Simulation summary

* FeAs2O6 [P-31m]: r²SCAN+U crystallographic density Dx 5.47 g/cc, formation energy ΔEcp relative to the most competing phases -22 meV atom⁻¹
* Ti2NbSi [P42/n, No. 86]: r²SCAN crystallographic density Dx 5.46 g/cc, formation energy ΔEcp relative to the most competing phases 25 meV atom⁻¹, atomisation energy per atom 5.63 eV/atom, electronic density of states at the Fermi level N(EF) 0.79 per eV per atom
* YRh16Pt7 [Cm, No. 8]: r²SCAN crystallographic density Dx 14.72 g/cc, formation energy ΔEcp relative to the most competing phases 105 meV atom⁻¹, atomisation energy per atom 5.54 eV/atom, electronic density of states at the Fermi level N(EF) 1.41 per eV per atom
* Zn(C4H6N2)(HPO3) [P212121]: r²SCAN+rVV10 crystallographic density Dx 2.14 g/cc, formation energy ΔEcp relative to the most competing phases 167 meV atom⁻¹, atomisation energy per atom 4.56 eV/atom
* Ca4MgN [Cmcm, No. 63]: optB86b-vdW crystallographic density Dx 1.99 g/cc, formation energy ΔEcp relative to the most competing phases 46 meV atom⁻¹, electronic density of states at the Fermi level N(EF) 0.77 per eV per atom
* BaAu5 [P6/mmm, No. 191]: r²SCAN+rVV10 crystallographic density Dx 14.26 g/cc, formation energy ΔEcp relative to the most competing phases -39 meV atom⁻¹, atomisation energy per atom 4.01 eV/atom, electronic density of states at the Fermi level N(EF) 0.48 per eV per atom
* Mg3In2S6 [R3]: r²SCAN+rVV10 crystallographic density Dx 3.07 g/cc, formation energy ΔEcp relative to the most competing phases 78 meV atom⁻¹, atomisation energy per atom 3.87 eV/atom
* Mg2HgTe3 [Cmc21, No. 36]: r²SCAN crystallographic density Dx 5.09 g/cc, formation energy ΔEcp relative to the most competing phases 13 meV atom⁻¹, atomisation energy per atom 2.54 eV/atom
* Y4CdS2 [Cmcm]: r²SCAN crystallographic density Dx 5.04 g/cc, formation energy ΔEcp relative to the most competing phases 0 meV atom⁻¹, atomisation energy per atom 4.79 eV/atom, electronic density of states at the Fermi level N(EF) 0.69 per eV per atom
* Hf2NbMn8Al [P3m1, No. 156]: r²SCAN crystallographic density Dx 8.33 g/cc, formation energy ΔEcp relative to the most competing phases 41 meV atom⁻¹, atomisation energy per atom 4.18 eV/atom, electronic density of states at the Fermi level N(EF) 0.52 per eV per atom
* CrSiTe3 [R-3]: r²SCAN+rVV10 crystallographic density Dx 5.50 g/cc, formation energy ΔEcp relative to the most competing phases -51 meV atom⁻¹, atomisation energy per atom 3.54 eV/atom; vs measured: density 5.621 g/cm³ (hexagonal, calculated from X-ray cell)
* ThCoBN [P4/nmm, No. 129], nonmagnetic calculation: r²SCAN crystallographic density Dx 10.60 g/cc, atomisation energy per atom 6.48 eV/atom, electronic density of states at the Fermi level N(EF) 0.356 per eV per atom
* HfTaV4 [F-43m, No. 216]: r²SCAN crystallographic density Dx 10.02 g/cc, formation energy ΔEcp relative to the most competing phases 48 meV atom⁻¹, atomisation energy per atom 5.52 eV/atom, electronic density of states at the Fermi level N(EF) 1.48 per eV per atom
* Cu2HgSiSe2S2 [C2, No. 5]: r²SCAN crystallographic density Dx 5.79 g/cc, formation energy ΔEcp relative to the most competing phases 21 meV atom⁻¹, atomisation energy per atom 3.40 eV/atom
* La4Pd3Cu [Pmm2, No. 25]: r²SCAN crystallographic density Dx 7.61 g/cc, formation energy ΔEcp relative to the most competing phases 9 meV atom⁻¹, atomisation energy per atom 4.65 eV/atom, electronic density of states at the Fermi level N(EF) 0.86 per eV per atom
* Mn2AgZn9 [P4/mmm]: r²SCAN crystallographic density Dx 7.85 g/cc, formation energy ΔEcp relative to the most competing phases 15 meV atom⁻¹, atomisation energy per atom 1.95 eV/atom, electronic density of states at the Fermi level N(EF) 0.29 per eV per atom